Computed values

Within GGA-PBEsol, Si3C (space group Pmn21) (-0.5% biaxial strain in the (100) plane) is found to have an a of 3.368 Å, a b of 5.740 Å, a lattice constant c of 6.014 Å, a ρ_calc of 2.750 g/cm³, an average distance from each atom to its closest neighbor of 1.917 Å and a minimum distance from Si to its nearest neighbors of 1.896 Å.

AuLiH2 (space group R-3m, no. 166) was studied in HSE, where its a equals 3.235 Å, its lattice constant c equals 14.34 Å, its ρ_calc equals 7.891 g/cm³, its average distance from each atom to its closest neighbor equals 1.738 Å and its ⟨d_NN⟩ for H equals 1.647 Å.